DFT results

orthorhombic yttrium platinum germanide (YPtGe2) in Immm, r²SCAN geometry, a < b < c setting / DFT (PBEsol) / product of bulk resistivity and electron mean free path for current along a, with constant mean free path 18.4 ×10⁻¹⁶ Ω m² / b-axis ρ₀λ figure of merit in the constant-mean-free-path approximation 39.9 ×10⁻¹⁶ Ω m² / c-axis ρ₀λ figure of merit in the constant-mean-free-path approximation 22.2 ×10⁻¹⁶ Ω m² / ρλ (constant λ, from direction-averaged σ) 24.1 ×10⁻¹⁶ Ω m²
orthorhombic niobium boride (Nb5B6) in Cmmm, with b the longer of the a and b axes / TASK (remark: not checked against measurements) / product of bulk resistivity and electron mean free path for current along a, with constant mean free path 11.6 ×10⁻¹⁶ Ω m² / b-axis ρ₀λ figure of merit in the constant-mean-free-path approximation 12.4 ×10⁻¹⁶ Ω m² / c-axis ρ₀λ figure of merit in the constant-mean-free-path approximation 14.2 ×10⁻¹⁶ Ω m² / product of bulk resistivity and electron mean free path, averaged over current directions, with constant mean free path 12.6 ×10⁻¹⁶ Ω m²
monoclinic lanthanum cadmium arsenide (La3Cd2As6) in C2/m, crystal structure from r²SCAN, cell edges b, c, a in order of increasing length / hybrid DFT (HSE06) / ρλ (constant λ, from direction-averaged σ) 35.8 ×10⁻¹⁶ Ω m²